amorphous InGaZnO4 (cooled at 3 K/ps), O atom (bonded to 2 In, 1 Ga and 1 Zn; 2.84 Å from the defect) at an O vacancy (charge 0; the missing O was bonded to 3 In and 1 Zn; nearest metals Zn at 1.7 Å, In at 1.8 Å, In at 2.6 Å, In at 3.1 Å and In at 3.3 Å) by r²SCAN (remark: such values missed their lab check; a learned potential made the glass) → quadrupole coupling C_Q of ¹⁷O -3.08 MHz, field-gradient asymmetry η 0.62